First-principles data

Q: What does r²SCAN+SOC give for Sc4Ru2LiCu (space group P4/mmm) (1 + 1 superlattice) (remark: doubtful: it includes the strain energy of another functional's geometry)?
A: The formation energy is -0.4 eV/atom.